First-principles data

Li2 O6 Sn1 Te1 (R3) (temperature: 300, carriers: electrons, doping: 19) was studied in AMSET in r2SCAN with spin-orbit coupling, where its AMSET-calculated electron mobility μ_e at room temperature equals 77 cm²/Vs, its S (AMSET, n_e = 10¹⁹ cm⁻³, T = 300 K) equals -167 μV/K and its maximum n-type power factor at room temperature (AMSET) equals 3.7 μW/(cm K²).
alpha-magnesium orthogermanate (temperature: 300, bands: hse06, carriers: electrons, doping: 19) was studied in AMSET (r2SCAN's bands fitted to HSE06's, with spin-orbit coupling), where its AMSET-calculated electron mobility μ_e at room temperature equals 148 cm²/Vs, its AMSET electron mobility along the second-best axis at room temperature equals 144 cm²/Vs, its relative contribution of polar optical phonons to electron scattering in the pure crystal at room temperature equals 98 %, its electron POP scattering rate at room temperature (undoped crystal) equals 29.2 per ps, its AMSET-calculated mobility at room temperature for an electron concentration of 10¹⁹ cm⁻³ equals 81 cm²/Vs and its electron conductivity σ_n at room temperature (10¹⁹ electrons/cm³, AMSET) equals 130 S/cm.
Within AMSET in r2SCAN with spin-orbit coupling, calcite-type InBO3 (R-3c) (temperature: 300, carriers: electrons, doping: 19) is found to have an AMSET-calculated electron mobility μ_e at room temperature of 44 cm²/Vs, a S (AMSET, n_e = 10¹⁹ cm⁻³, T = 300 K) of -175 μV/K and a maximum n-type power factor at room temperature (AMSET) of 3.3 μW/(cm K²).
sulvanite-type copper vanadium telluride (temperature: 300, bands: hse06, carriers: electrons, doping: 19) was studied in AMSET without the carriers' screening of phonons (r2SCAN's bands fitted to HSE06's, with spin-orbit coupling), where its AMSET-calculated electron mobility μ_e at room temperature equals 91 cm²/Vs, its AMSET electron mobility along the second-best axis at room temperature equals 91 cm²/Vs, its relative contribution of polar optical phonons to electron scattering in the pure crystal at room temperature equals 93 %, its electron POP scattering rate at room temperature (undoped crystal) equals 18.2 per ps, its AMSET-calculated mobility at room temperature for an electron concentration of 10¹⁹ cm⁻³ equals 50 cm²/Vs and its electron conductivity σ_n at room temperature (10¹⁹ electrons/cm³, AMSET) equals 80 S/cm.